Simulation summary

Task: estimate the r²SCAN result for an O atom (bonded to 1 In, 1 Ga and 1 Zn; 3.75 Å from the defect) at interstitial H (charge -1; as a hydroxyl; nearest metals Zn at 2.4 Å, Zn at 2.5 Å, Zn at 2.6 Å, In at 2.6 Å and Ga at 2.8 Å) in non-crystalline InGaZnO₄ (remark: such values missed their lab check; a learned potential made the glass; it may ionize in a larger cell; metals trap two of the electrons, and in HSE06 such forms are almost never as stable as charge +1; the sign means little, as η is near 1).
Answer: ¹⁷O quadrupole coupling C_Q (eQV_zz/h) -5.10 MHz and EFG tensor asymmetry 0.92